Simulation summary

harmonic transition-state theory on rev-vdW-DF2 run on decomposition of adsorbed SiI3N(C(CH3)(NCH3))(CH3) to adsorbed SiI2N(C(CH3)(NCH3))(CH3) and adsorbed I over the Co/Si-terminated (110) surface of CoSi2 (remark: this method missed its lab check on barriers; the saddle has no imaginary mode on a rigid slab; DFT didn't follow the whole path) finished: base-10 logarithm of the per-site reverse rate constant in s⁻¹ at 300 °C and unit coverages = -8.0, log10 of the reactive sticking probability at 300 °C = -0.6
harmonic transition-state theory on r2SCAN+rVV10//rev-vdW-DF2 run on CO2* scission to CO* + O* on Al-terminated RuAl (100) precovered by 11.2 CO nm⁻², in-plane cell area 1.07 nm² (remark: the same calculation in rev-vdW-DF2 missed its lab check on clean surfaces' barriers; the layer rearranges into a higher form than its reference, and a lower one may exist) finished: base-10 logarithm of the per-site reverse rate constant in s⁻¹ at 300 °C and unit coverages = 10.0, log10 of the reactive sticking coefficient at 300 °C, neglecting site blocking by the layer = -7.6
harmonic transition-state theory on r2SCAN+rVV10//rev-vdW-DF2 run on reaction Ti(cyclo[CCHCHCHCH])* → Ti* + cyclo[CCHCHCHCH]* on Al-terminated γ-TiAl(110) precovered with 15.3 Al per nm², in-plane cell area 1.37 nm² (remark: the same calculation in rev-vdW-DF2 missed its lab check on clean surfaces' barriers; the energy of spin polarization is rev-vdW-DF2's; the barrier may be far too high, as the path may not begin at the reactant's lowest pose; only an estimate, as no saddle converged; the slab's lower magnetic state isn't used) finished: base-10 logarithm of the per-site reverse rate constant in s⁻¹ at 300 °C and unit coverages = 11.0
harmonic transition-state theory on RPBE//rev-vdW-DF2 run on the reaction Ni(iPr-amd)2* → Ni(iPr-amd)* + iPr-amd* on Al/Ni-terminated NiAl(110), iPr-amd: N,N'-diisopropylacetamidinate finished: base-10 logarithm of the per-site reverse rate constant in s⁻¹ at 300 °C and unit coverages = -6.9, log10 of the reactive sticking probability at 300 °C = -19.9
harmonic transition-state theory on RPBE//rev-vdW-DF2 run on splitting of SiH3SiHSiH3* into SiH3SiH* and SiH3* on the (010) face of NiSi terminated by nickel and silicon (b the shortest axis, c the longest) (remark: a pose with a barely broken bond is lower; the surface itself rearranges) finished: base-10 logarithm of the per-site reverse rate constant in s⁻¹ at 300 °C and unit coverages = 6.7
harmonic transition-state theory on r2SCAN+rVV10//rev-vdW-DF2 run on reaction Si2H6* → 2 SiH3* on Si-terminated IrSi(011) (axes b < a < c) precovered with 4.4 PF3 per nm², in-plane cell area 1.57 nm² (remark: the same calculation in rev-vdW-DF2 missed its lab check on clean surfaces' barriers; an adsorbed state may be short-lived; only an estimate, as no saddle converged; further bonds break past the saddle) finished: base-10 logarithm of the per-site reverse rate constant in s⁻¹ at 300 °C and unit coverages = -8.7
harmonic transition-state theory on RPBE//rev-vdW-DF2 run on the reaction Rh(EtCp)(cod)* → Rh(cyclo[C(CHCH3)CHCHCHCH])(cod)* + H* on Rh(111), cod: 1,5-cyclooctadiene (remark: an adsorbate's ring lies on the surface, and has nearly left its metal) finished: base-10 logarithm of the per-site reverse rate constant in s⁻¹ at 300 °C and unit coverages = 2.9
harmonic transition-state theory on optB88-vdW//rev-vdW-DF2 run on reaction Mo(NH3)Cp2* → MoCp2* + NH3* on Mo/N-terminated β-Mo2N(001) (remark: the same calculation in rev-vdW-DF2 missed its lab check on barriers; an adsorbate's ring lies on the surface, and has nearly left its metal; the program warned about an electronic state; the barrier may be far too high, as the path may not begin at the reactant's lowest pose) finished: base-10 logarithm of the per-site reverse rate constant in s⁻¹ at 300 °C and unit coverages = 1.1
harmonic transition-state theory on optB88-vdW//rev-vdW-DF2 run on the reaction Ru(EtCp)2* + O* → Ru(cyclo[C(CHCH3)CHCHCHCH])(EtCp)* + OH* on Ru(0001) (remark: the same calculation in rev-vdW-DF2 missed its lab check on barriers; an adsorbate's ring lies on the surface, and has nearly left its metal; no saddle, and the path may rise further) finished: base-10 logarithm of the per-site reverse rate constant in s⁻¹ at 300 °C and unit coverages = -9.4
harmonic transition-state theory on optB88-vdW//rev-vdW-DF2 run on reaction TiCpCl3* + SiI3* → TiCpCl2* + SiClI3* on Si-terminated C49-TiSi2(021) (axes a < c < b) (remark: the same calculation in rev-vdW-DF2 missed its lab check on barriers; the surface itself rearranges; only an estimate, as no saddle converged; further bonds break past the saddle) finished: base-10 logarithm of the per-site reverse rate constant in s⁻¹ at 300 °C and unit coverages = 5.0
harmonic transition-state theory on RPBE//rev-vdW-DF2 run on reaction C2H2* → 2 CH* on Al-terminated θ-CuAl2(001) precovered with 5.5 N per nm², in-plane cell area 1.46 nm² (remark: the surface itself rearranges; the barrier may be too high, as the path starts above the reactants' lowest state; the layer rearranges into a higher form than its reference, and a lower one may exist) finished: base-10 logarithm of the per-site reverse rate constant in s⁻¹ at 300 °C and unit coverages = -2.9
harmonic transition-state theory on RPBE//rev-vdW-DF2 run on CoCl2* → CoCl* + Cl* on Si-precovered Co/Si-terminated CoSi(100) (13.7 Si/nm²), in-plane cell area 1.17 nm² (remark: the surface itself rearranges; the layer rearranges into a higher form than its reference, and a lower one may exist; the saddle has no imaginary mode on a rigid slab) finished: base-10 logarithm of the per-site reverse rate constant in s⁻¹ at 300 °C and unit coverages = 2.6
harmonic transition-state theory on optB88-vdW//rev-vdW-DF2 run on the reaction SiH4* + Cl* → SiH3* + HCl* on Mo(321) precovered with 7.2 Cl per nm², 1.11 nm² cell (remark: the same calculation in rev-vdW-DF2 missed its lab check on clean surfaces' barriers; the barrier may be far too high, as the path may not begin at the reactant's lowest pose; the layer rearranges into a higher form than its reference, and a lower one may exist; the path's real top is probably higher; a lower path, on which other bonds change too, may exist; only an estimate, as no saddle converged) finished: base-10 logarithm of the per-site reverse rate constant in s⁻¹ at 300 °C and unit coverages = -12.1
harmonic transition-state theory on rev-vdW-DF2 run on reaction CH3* + O* → CH2* + OH* on the Ir(100) surface (remark: this method missed its lab check on barriers) finished: base-10 logarithm of the per-site reverse rate constant in s⁻¹ at 300 °C and unit coverages = 3.8
harmonic transition-state theory on r2SCAN+rVV10//rev-vdW-DF2 run on reaction CO* → C* + O* on Al/Co-terminated CoAl(110) precovered with 6.6 O per nm², in-plane cell area 0.91 nm² (remark: the same calculation in rev-vdW-DF2 missed its lab check on clean surfaces' barriers; the energy of spin polarization is rev-vdW-DF2's; the slab's lower magnetic state isn't used) finished: base-10 logarithm of the per-site reverse rate constant in s⁻¹ at 300 °C and unit coverages = -2.3
harmonic transition-state theory on r2SCAN+rVV10//rev-vdW-DF2 run on reaction HfCp(NH)Cl3* → Hf(HCl)CpNCl2* on Hf/N-terminated HfN(100) (remark: the same calculation in rev-vdW-DF2 missed its lab check on barriers; an adsorbate's ring lies on the surface, and has nearly left its metal; probably too high; no saddle, and the path may rise further) finished: log10 k_b(300 °C) in s⁻¹, backward reaction = 8.4
harmonic transition-state theory on rev-vdW-DF2 run on reaction Rh(CO)2* → Rh(CO)* + CO* on the Al/Rh termination of RhAl(110) precovered by Al(CH3) at 5.9 per nm², in-plane cell area 1.01 nm² (remark: this method missed its lab check on clean surfaces' barriers; the layer rearranges into a higher form than its reference, and a lower one may exist; the saddle has no imaginary mode on a rigid slab) finished: base-10 logarithm of the per-site reverse rate constant in s⁻¹ at 300 °C and unit coverages = 2.6
harmonic transition-state theory on RPBE//rev-vdW-DF2 run on Si2H6(ads) → SiH3SiH2(ads) + H(ads) over Cl-precovered (7.2 per nm²) Ru/Si-terminated RuSi(110) of the CsCl type, in-plane cell area 0.97 nm² (remark: the surface itself rearranges; an adsorbate has partly split; the layer rearranges into a higher form than its reference, and a lower one may exist) finished: base-10 logarithm of the per-site reverse rate constant in s⁻¹ at 300 °C and unit coverages = 9.7
harmonic transition-state theory on rev-vdW-DF2 run on reaction ScBr3* + Si* → ScBr2* + SiBr* on Sc/Si-terminated ScSi(010) (axes c < a < b) (remark: this method missed its lab check on barriers; an adsorbate has partly split) finished: base-10 logarithm of the per-site reverse rate constant in s⁻¹ at 300 °C and unit coverages = 11.4
harmonic transition-state theory on optB88-vdW//rev-vdW-DF2 run on cleavage of SiH3Cl* into SiH3* + Cl* on a Mo3Si(110) slab terminated by Si and pre-covered by 3.7 N(CH3)2 per nm², in-plane cell area 1.35 nm² (remark: the same calculation in rev-vdW-DF2 missed its lab check on clean surfaces' barriers; the layer rearranges into a higher form than its reference, and a lower one may exist; the search may have missed a lower arrangement of the layer) finished: base-10 logarithm of the per-site reverse rate constant in s⁻¹ at 300 °C and unit coverages = 10.4, log10 of the reactive sticking coefficient at 300 °C, neglecting site blocking by the layer = 0.0
harmonic transition-state theory on optB88-vdW//rev-vdW-DF2 run on elementary step SiH3CH3* → CH3* + SiH3* over the Si termination of NbSi2(10-12) covered by an additional 13.7 Si atoms per nm², in-plane cell area 1.53 nm² (remark: the same calculation in rev-vdW-DF2 missed its lab check on clean surfaces' barriers; the surface itself rearranges; the layer rearranges into a higher form than its reference, and a lower one may exist; the layer has a lower arrangement that the search missed) finished: base-10 logarithm of the per-site reverse rate constant in s⁻¹ at 300 °C and unit coverages = -11.5
harmonic transition-state theory on optB88-vdW//rev-vdW-DF2 run on surface reaction SiH3Cl* → SiH2Cl* + H* on nickel-terminated δ-Ni2Si(100) (axes b < a < c) precovered with 5.7 chlorine atoms/nm², in-plane cell area 1.05 nm² (remark: the same calculation in rev-vdW-DF2 missed its lab check on clean surfaces' barriers; the barrier may be too high, as the path starts above the reactants' lowest state) finished: base-10 logarithm of the per-site reverse rate constant in s⁻¹ at 300 °C and unit coverages = 7.5, log10 of the reactive sticking coefficient at 300 °C, neglecting site blocking by the layer = 0.0
harmonic transition-state theory on r2SCAN+rVV10//rev-vdW-DF2 run on reaction Co(Me-amd)2* + O* → Co(Me-amd)* + CH3NC(CH3)(O)NCH3* on Co(0001), Me-amd: N,N'-dimethylacetamidinate (remark: the same calculation in rev-vdW-DF2 missed its lab check on barriers; the saddle has no imaginary mode on a rigid slab; its magnetic state may differ from rev-vdW-DF2's; the barrier may be too low, as DFT didn't follow the whole path; DFT didn't follow the whole path) finished: base-10 logarithm of the per-site reverse rate constant in s⁻¹ at 300 °C and unit coverages = 12.6
harmonic transition-state theory on optB88-vdW//rev-vdW-DF2 run on Ti(NH2)(HI)I2* dissociation into Ti(NH2)I2* and HI* on the N/Ti-terminated TiN(100) surface (remark: the same calculation in rev-vdW-DF2 missed its lab check on barriers; no saddle was found on the path) finished: base-10 logarithm of the per-site reverse rate constant in s⁻¹ at 300 °C and unit coverages = 13.1